crystal  system  functional  remark  result
F in place of one Si atom in the top plane of the Si-terminated C49-TiSi2(021) surface  axes a < c < b, F relaxes off the site  rev-vdW-DF2  this method missed its lab check on pure metals; the real surface would probably be partly covered by its own adatoms  substitution energy ΔE_sub (F source: HF gas minus 0.5 H2, Si sink: solid Si) -1.27 eV; impurity segregation energy, E(this site) − E(same site type 5.4 Å deep) -2.94 eV
F in place of one Si atom in the top plane of the Mo/Si-terminated tetragonal MoSi2(110) surface  F relaxes off the site  r2SCAN+rVV10 on rescaled rev-vdW-DF2 geometries  the same calculation in rev-vdW-DF2 missed its lab check on pure metals  substitution energy ΔE_sub (F source: HF gas minus 0.5 H2, Si sink: solid Si) -0.01 eV; impurity segregation energy, E(this site) − E(same site type 4.5 Å deep) -3.48 eV